{"formula": "double perovskite InOsCa2O6", "case": "Ga substituting for In (Ga_{In}), sublattice concentration 1/4", "xc": "r²SCAN+D3(BJ)-ATM", "remark": "not the ground state", "substitution energy [eV]": -0.35}
{"formula": "Pd8Fe2Sb", "sg": "No. 12", "xc": "PBEsol", "density of states within about 0.4 eV of the Fermi level [states/eV per atom]": 0.727, "spin polarisation near the Fermi level [%]": -45.36, "largest spin moment on one atom [μB]": 3.221}